First-principles data

Crystal, Space group, Case, Theory, Remark, Result
H abstraction from CH3OH* forming CH3O* and H* on Mo(110) functionalized with 2.3 acac per nm², -, "1.75 nm² cell, acac: acetylacetonate", RPBE//rev-vdW-DF2, "the layer has a lower arrangement that the search missed; the barrier may be too high, as the path starts above the reactants' lowest state; the clean surface's cell may differ in width", "coverage-induced shift of the transition-state energy from its clean-surface value, both relative to the gas phase 0.48 eV"
(111) SrF2 surface, -, "reaction Sr(OiPr)2* → Sr vacancy + Sr(OiPr)2(g) at a top Sr atom (originally bonded to 7 F), A = 1.29 nm² per surface cell", HSE06-D3(BJ)//r2SCAN+rVV10, not checked against measurements, E_des(etch product) 6.85 eV
gas-phase oxidative addition of SiH2Cl2 at Rh(C2H4)2(acac) to form RhH(SiHCl2)(C2H4)2(acac), -, acac: acetylacetonate, r2SCAN-D4//ωB97X-D3(BJ), "the same calculation in ωB97M-V missed its lab check on transition metals' reaction enthalpies; a species has a lower, rearranged form", ΔHr(T = 298 K) -38.3 kJ/mol
"OH- and H-covered GaAs(110), each outermost Ga bearing one OH and each outermost As one H", -, "reaction O-H* + WF6 → O-WF5* + HF (first ligand exchange), lateral cell area of 1.35 nm²", transition-state theory on r2SCAN+rVV10, this method missed its lab check on barriers, common logarithm of the rate constant in s⁻¹ for the adsorbed reactant to cross the barrier at 400 °C 6.5
reaction AlH2(Cp)* → AlH2* + (Cp)* on Al/Cu-terminated η2-CuAl(001) (axes b < c < a), -, -, harmonic transition-state theory on optB88-vdW//rev-vdW-DF2, the same calculation in rev-vdW-DF2 missed its lab check on barriers; the saddle has no imaginary mode on a rigid slab, "log10(kf/s⁻¹) at 200 °C 7.5; log10(kf/s⁻¹) at 300 °C 8.3; log10(kf/s⁻¹) at 400 °C 8.8; log10 of the reverse rate constant in s⁻¹ at 300 °C, per site at unit coverages 6.8; log₁₀ of the surface reaction probability per collision from the gas phase at 300 °C 0.0"
a-InGaZnO (In:Ga:Zn = 2:1:2), -, "O atom (neighbours Zn at 1.96 Å (which has 4 O), Zn at 1.97 Å (5 O), In at 2.14 Å (5 O), In at 2.15 Å (6 O)), defect-free quenched configuration #7, spectral broadening 1 eV, measured ZnO peak used as the energy calibration standard", LAK with a full core hole on r2SCAN geometries, not checked against measurements; a learned potential made the glass, "σ_peak (O K-edge absorption, 1st of 4 peaks) 0.68 Mb; σ_abs at O K-edge peak 2 of 4 1.04 Mb; σ_abs at the 3rd of 4 O K-edge peaks 0.82 Mb; absolute height of the 4th of 4 oxygen K-edge XAS peaks 0.42 Mb"
ScF3(100) at its sixfold site, -, "reaction Sc(NMe2)* + F* + HNMe2(g) → Sc(NMe2)2* + HF(g) at a top Sc atom (originally bonded to 6 F), 1.62 nm² cell", HSE06-D3(BJ)//r2SCAN+rVV10, not checked against measurements; a state may be metastable, reaction energy of the ligand uptake step 1.31 eV
"Ru(0001), with a quarter layer of O in hcp hollows (2×2)", -, "band of the antisymmetric Ru-O stretch of O bonded to Hf and three Ru (2 modes per cell) at the reacting site after the step Hf(NMe2)4 → Hf(NMe2)3* + NMe2*, A_cell = 1.0 nm²", GGA-PBEsol, the product may have lower forms, d_avg of the bonds involved in the stretching mode 2.081 angstrom
amorphous InZnO_x (In/Zn = 1/3), -, "O atom (bonded to 4 Zn; 3.23 Å from the defect) at interstitial H (charge +1; as a hydroxyl; nearest metals Zn at 2.4 Å, Zn at 2.4 Å, Zn at 2.5 Å, Zn at 2.5 Å and In at 3.0 Å)", r²SCAN, such values missed their lab check; a learned potential made the glass; includes a lasting rearrangement of the glass, nuclear quadrupole coupling constant C_Q of ¹⁷O -1.31 MHz; asymmetry parameter of the nuclear quadrupole interaction 0.39
single interstitial Co atom in a-LaAlO3, -, "q = +2, mean over supercells", r2SCAN+rVV10 on r2SCAN geometries, not checked against measurements; a learned potential made the glass; a lower path may be missing, barrier to diffuse 10 Å from its lowest-energy site 2.41 eV
amorphous TiSi2O6, -, "one CO2 molecule, at one cell's lowest site, centred 2.92 Å from the nearest atom of the undisturbed glass, closest contact O to O 2.80 Å, at rest", r2SCAN+rVV10, "a learned potential made the glass; for the intact gas, which may also react with the glass", "rigid-host harmonic ω_max of the guest 2410 cm⁻¹; 2nd highest harmonic frequency from the guest-only partial Hessian 1360 cm⁻¹; 3rd largest harmonic wavenumber of the guest species with the host immobilized 640 cm⁻¹; guest harm. vib. freq. (4th highest, glass fixed) 640 cm⁻¹; guest harm. vib. freq. (5th highest, glass fixed) 150 cm⁻¹; guest harm. vib. freq. (6th highest, glass fixed) 90 cm⁻¹"
fluorinated wurtzite-phase ZnO(10-10) carrying 11.9 F/nm², -, "F atom (bonded to Mo, and to 2 Zn of the surface) of intact adsorbed MoF6, at a coverage of 0.75/nm²", r2SCAN ΔSCF on r2SCAN+rVV10 geometries, "not checked against measurements; the surface is metastable, as it has a lower form; partly dissociated, with a bond stretched by over 18%; at best metastable, as a reacted form is lower; a bond of the surface opens", "EB(F 1s) − EB(F 1s, F bonded to Mo in MoF6 gas) -0.90 eV; initial-state contribution to the F 1s core-level shift relative to F bonded to Mo in gas-phase MoF6 0.33 eV; final-state term of ΔBE(F 1s) vs. gas-phase MoF6 (reference F bonded to Mo) -1.23 eV"
gaseous HOBr, -, name: hypobromous acid, G0W0@ωB97X-D3(BJ)//ωB97X-D3(BJ), -, "negative of the energy of occupied level 1 relative to vacuum, counted from the highest, degenerate levels grouped 10.6 eV; negative of the energy of occupied level 2 relative to vacuum, counted from the highest, degenerate levels grouped 11.3 eV; negative of the energy of occupied level 3 relative to vacuum, counted from the highest, degenerate levels grouped 14.1 eV; negative of the energy of occupied level 4 relative to vacuum, counted from the highest, degenerate levels grouped 14.8 eV; negative of the energy of occupied level 5 relative to vacuum, counted from the highest, degenerate levels grouped 17.7 eV"
"Sn-substituted γ-InSe (R3m, 3.12% Sn on the In site, 5.3×10²⁰ cm⁻³)", -, "bulk layered crystal, periodic array of neutral dopants, site beside 3 Se and 1 In (in its layer's upper half, along z), at the undoped r2SCAN+rVV10 lattice, site symmetry m, no spin-orbit coupling", r2SCAN on r2SCAN+rVV10 geometries, "not checked against measurements; another form is close in energy, and other methods may prefer it; its carriers are neither clearly free nor bound", total moment μ_tot per dopant 1 μB; atom-resolved magnetic moment M(Sn) 0.11 μB; local magnetic moment on the neighbors of Sn 0.34 μB
a-InGaZnO (In:Ga:Zn = 3:1:1), -, "Zn atom (bonded to 4 O; 3.75 Å from the defect) at an O vacancy (charge 0; the missing O was bonded to 1 In and 2 Ga; nearest metals In at 1.4 Å, Ga at 1.8 Å, Ga at 2.3 Å, In at 3.5 Å and In at 3.5 Å)", r²SCAN, not checked against measurements; a learned potential made the glass; it may ionize in a larger cell; with the core hole its sign may differ, initial-state Zn 1s core-level binding energy shift relative to the Zn average in the defect-free film -0.21 eV; initial-state zinc 1s core-electron binding energy minus that of the same atom without the defect 0.04 eV
gaseous MgCp(OSiMe3), -, name: (cyclopentadienyl)(trimethylsiloxo)magnesium, ωB97M-V without VV10//ωB97X-D3(BJ), not checked against measurements, mean static electronic polarizability volume α′ 20.3 Å³
Si2W, I4/mmm, 0.2 atomic percent excess tungsten, RPBE + dilute-defect thermodynamics, the same calculation in r2SCAN missed its lab check on diffusion in compounds; may not be converged with the cell's size, "effective activation energy for Si-vacancy-mediated diffusion in the basal plane at 300 °C (formation + migration) 1.14 eV; effective activation energy for W-vacancy-mediated diffusion in the basal plane at 300 °C (formation + migration) 9.80 eV; apparent basal-plane diffusion activation energy at 300 °C, W antisite–vacancy complex mechanism, formation plus migration 1.12 eV; effective activation energy for Si interstitial-mediated diffusion in the basal plane at 300 °C (formation + migration) 7.23 eV"
(001)Ge/HfO2 structure, -, "O atom (bonded to 1 P at 1.69 Å, 1 Ge at 1.93 Å and 1 Hf at 2.30 Å; bonded to the added P; 0.1 Å into the amorphous HfO2 from the interface) at a Ge dangling bond (backed by two Ge and one O) with P in place of the Ge (charge 0; 0.3 Å into the Ge from the interface) in a stack", r2SCAN ΔSCF on HSE06 geometries, atoms' shifts narrowly missed their lab check; one small model of the interface; includes a wider rearrangement of the stack, O 1s CLS vs. the same atom with the defect absent 0.61 eV
diffusion of the interstitial C along the coincidence interface of tetragonal MoSi2(110) with N-terminated WC-type TaN(0001), -, "domain-matched at 4:9 surface unit cells, 0.1° twist, TaN carrying strains of 2.8% and 2.5%", RPBE, "the same calculation in r2SCAN missed its lab check; an idealized interface; metastable, as the host can rebuild around the defect; some host atoms leave their sites in the lowest form", "barrier height for diffusive migration along [-111] 1.45 eV; migration activation energy in-plane, at right angles to [-111] 1.45 eV; migration barrier along the easiest direction, referenced to bulk 1.08 eV; migration barrier in the easiest direction minus the bulk's, plus the segregation energy -1.82 eV"
N2H4* → 2 NH2* on CH2CHCH2-precovered Rh(211) (2.8 CH2CHCH2/nm²), -, lateral cell area: 1.07 nm², harmonic transition-state theory on r2SCAN+rVV10//rev-vdW-DF2, the same calculation in rev-vdW-DF2 missed its lab check on clean surfaces' barriers; any barrier to entering the layer is left out; the slab's lower magnetic state isn't used, "log₁₀ of the reaction probability per gas-surface collision at 300 °C, without blocking by the layer 0.0"
SiCl2SiCl3* dissociation into SiCl3* and SiCl2* on the Si/Ti-terminated Ti5Si3(0001) surface, -, -, rev-vdW-DF2, this method missed its lab check; the program warned about an electronic state, "ETS − EIS, with the adsorbed reactant as initial state 0.34 eV"
polar orthorhombic HfO2, Pca21, "Sc replacing Hf paired with F replacing O, charge +1, spin 1/2, on the O site with 3 Hf at a mean 2.10 Å, about C1 symmetry, nucleus: O with 2 Hf at 2.14 to 2.24 Å and 1 Sc at 2.27 Å, with the most spin", r2SCAN on HSE06 geometries, "a lower, rearranged state exists; the electron may be partly the host's own", ¹⁷O quadrupole coupling constant -11.5 MHz; spin density integrated over the atom's Voronoi cell 0.695 electrons
dimerized Ge(100)-(2×1) with one terminal Ge-H bond per dimer atom, -, "etch step (*Ge)2Ge(OH)2 + H2O(g) + NH3(g) → (*Ge)Ge(OH)3 + *GeH + NH3(g) (H2O breaking the Ge-Ge back bond, with NH3 as the proton's relay; once the site has reacted with 1 H2O), 1.28 nm² slab model", HSE06-D3(BJ)//r2SCAN+rVV10 with a ωB97M-V cluster correction, not checked against measurements, pre-reaction coadsorption energy of the two molecules (negative values indicate binding) -0.95 eV; reaction energy from separated reactants to separated products 0.22 eV; reaction energy before product desorption (relative to isolated reactants) -0.26 eV; desorption energy E_des of the volatile product 0.48 eV
MoBr4 adsorbed on Si-terminated Mo3Si(110) precovered with 7.4 Cl per nm², -, lateral cell area: 1.35 nm², rev-vdW-DF2, "the layer rearranges into a higher form than its reference, and a lower one may exist", net charge of the adsorbed species by Bader analysis 0.12 e; Δφ on adsorption 0.23 eV; highest unscaled harmonic adsorbate frequency ω_max 270 cm⁻¹
"freestanding (010)-oriented ZrO2 thin film 6 cation layers thick, cut from the ferroelectric orthorhombic Pca2_1 phase", -, "polar axis ∥ c, surface O-to-F exchange (2 F per O) at a coverage of 2 exchanged O per 27 Å² on each face", r2SCAN+rVV10, not checked against measurements; the bare film is only metastable; it may have no barrier to the lower form; only metastable, "total-energy change per oxygen atom of the bare film replaced by 2 F, with uptake of HF and release of H2O (exothermic if negative) -2.590 eV; IP − IP_bare (each from the bulk valence band edge and averaged over both faces) 1.19 eV"
an O vacancy near the interface of orthorhombic HfO2(100) on amorphous SiO2, -, "3.3 Å into the amorphous SiO2 from interface 2, at a site bonded to 2 Si", HSE, one site in one model; a metastable level; this method missed its lab check, "Fermi energy, from the orthorhombic HfO2 VBM, at which charge states +2 and +1 are equally stable 2.22 eV; (+2/+1) CTL below the CBM of orthorhombic HfO2 3.82 eV; (+2/+1) charge transition level above the VBM of amorphous SiO2 2.69 eV; (+2/+1) charge transition level below the CBM of amorphous SiO2 4.78 eV; Fermi energy, from the orthorhombic HfO2 VBM, at which charge states +1 and 0 are equally stable 0.83 eV; (+1/0) CTL below the CBM of orthorhombic HfO2 5.20 eV"
CH2C(O)CHC(CH2)O* + O* → CH2C(O)CHC(CH)O* + OH* step on the (111) surface of Pt, -, -, RPBE//rev-vdW-DF2, -, transition-state energy relative to the separately adsorbed reactants 1.64 eV
reaction Co(iPr-dad)2* → Co(CH3CH(CH3)NCHCNCH(CH3)CH3)(iPr-dad)* + H* on Co/Si-terminated CoSi(100) precovered with 14.1 Si per nm², -, "1.56 nm² cell, iPr-dad: 1,4-diisopropyl-1,4-diazabutadiene", harmonic transition-state theory on r2SCAN+rVV10//rev-vdW-DF2, "the same calculation in rev-vdW-DF2 missed its lab check on clean surfaces' barriers; the surface itself rearranges; the slab's lower magnetic state isn't used; may be too fast, as any rise to the separated fragments isn't counted", log₁₀ of the surface reaction probability per collision from the gas phase at 300 °C -4.1
"acetic acid adsorbed on bare tetragonal SrTiO3(001), TiO2-ended", -, "coverage 0.83 per nm², intact", r2SCAN+rVV10, "the real surface's reconstruction is left out; at best metastable, as a reacted form is lower in r2SCAN+rVV10", ΔE_ads (negative means binding) -1.31 eV
α-cristobalite SiO2(101) slab bearing 4.9 single silanols (≡Si-OH) per square nanometer of surface, -, "band of the antisymmetric Si-O stretch of O bonded to Ru and two Si (one mode per cell) at the reacting site after the step O-Ru(C5H5)* + H2O → O-Ru(OH)* + CpH (earlier: RuCp2 binds at O-H and loses Cp as CpH), A_cell = 1.6 nm²", rev-vdW-DF2, the product may have lower forms, d_avg of the bonds involved in the stretching mode 1.667 angstrom
Si2Zr, Cmcm, C interstitial migration, PBEsol on rescaled r2SCAN geometries, "not checked against measurements; the barrier within one plane is at rougher settings; one hop wasn't confirmed by a DFT saddle, so a barrier may be higher", migration energy Em within the (010) plane excluding ZPE 1.20 eV; energy barrier to diffusion parallel to the (010) plane with zero-point vibrational energy from r2SCAN 1.16 eV
amorphous InZnO_x (In/Zn = 5/1), -, "Zn atom (neighbours O at 1.99, 2.00 and 2.06 Å; H at 1.62 Å; nearest metal In at 3.13 Å; 1.62 Å from the defect) at an O vacancy holding one H (charge +1; as H on metal; the missing O was bonded to 2 In and 1 Zn; nearest metals Zn at 1.9 Å, In at 2.2 Å, In at 2.6 Å, Zn at 2.7 Å and In at 3.3 Å)", HSE06 on r2SCAN geometries, such values missed their lab check; a learned potential made the glass; includes a lasting rearrangement of the glass, zinc-67 quadrupolar coupling C_Q -13.4 MHz; asymmetry parameter of the nuclear quadrupole interaction 0.71